DFT results

[DFT-PBEsol] Cs3LaSc2S6 (No. 8): static dielectric constant = 15.4
[DFT-r2SCAN] WCr2 (No. 69): cell volume per atom = 13.0 Å3/atom
[DFT-PBEsol] MgCd2Se3 (Cmc21): mean κ_lat (T = 300 K) = 3.954 W/m-K, mean κ_lat of the monoisotopic crystal at T = 300 K = 4.015 W/m-K
[rVV10] BaCu2Sn2 (No. 12) (remark: doubtful: it includes the strain energy of another functional's geometry): formation energy per atom = -0.35 eV atom⁻¹
[DFT-PBEsol] Al4N3P (No. 215) (remark: without LO-TO splitting): ω_max(Γ) = 579 cm^-1
[MACE-MPA-0 (machine-learned potential)] SrZnOTe (P63mc): lowest optical phonon frequency at Γ (imaginary shown as negative) = 33.69 cm^-1
[DFT-PBEsol] BaZnGa3 (I-4m2): bulk resistivity at room temperature = 22.1 micro-ohm cm
[AM05] LuZrZn6 (No. 187): N(E) within ~0.2 eV of EF = 0.398 states/eV per atom
[MACE-MPA-0 (machine-learned potential)] Mn6ZnGaSn4 (No. 191): lowest optical phonon frequency at Γ (imaginary shown as negative) = 69.79 cm^-1
[DFT-HSE06] K2NiF4-type Ca2SiO4 (I4/mmm) (remark: without LO-TO splitting): ω_max(Γ) = 741 cm^-1
[MGGAC] AlB4As5 (No. 160): calculated Eg^dir = 1.758 eV
[DFT-r2SCAN] AgAl4 (R-3m) (remark: without LO-TO splitting): ω_max(Γ) = 329 cm^-1
[rVV10] InGa5Te3Se3 (No. 8), -1% uniaxial strain along [010]: calculated Eg^dir = 0.490 eV
[DFT-r2SCAN] K2NaN9 (No. 12): average electron effective mass = 1.13 m_0
[PET-OMAD-S (machine-learned potential)] NiCo3Si4 (No. 146): cell volume per atom = 10.6 Å3/atom
[DFT-PBEsol] LiOsF6 (P312): cell volume per atom = 12.3 Å3/atom
[DFT-PBEsol] Nb2In (No. 139) (remark: doubtful): Drude ħω_p (c-axis component) = 2.353 eV
[v2-sregTM] Ba3CaRu2O9 (P-3m1): N(E) within ~0.4 eV of EF = 0.632 states/eV per atom
[DFT-r2SCAN] Cu3Ni3Sn2 (Fmmm), +1.5% biaxial strain in the (100) plane (remark: doubtful): strain-induced change in total energy = 2.657 meV per atom
[DFT-HSE06] CaAlGaSe4 (No. 40) (remark: doubtful): harmonic mean of the directional hole effective masses = 0.592 m_0
[DFT-r2SCAN] Ta3W5 (No. 229): theoretical density = 18.37 g/cm^3, mean nearest-neighbour (NN) spacing = 2.779 Å, a-axis length = 6.418 Å, mean distance d_avg of the 8 nearest atoms from the Ta site = 2.779 Å
[LDA+U] Sc2ZnHfO6 (No. 146): elastic stiffness constant C33 = 254.0 GPa, elastic stiffness constant C44 = 66.39 GPa, Poisson's ratio (Voigt–Reuss–Hill average) = 0.334, polycrystalline longitudinal sound velocity = 6.700 km/s, shear sound speed (polycrystalline) = 3.344 km/s, θD from the mean sound velocity = 499.2 K
[AM05] Ba2ZrTiSe6 (No. 225): calculated band gap = 0.00 eV
[MACE-MPA-0 (machine-learned potential)] LiAgTe (No. 67): cell volume per atom = 27.9 Å3/atom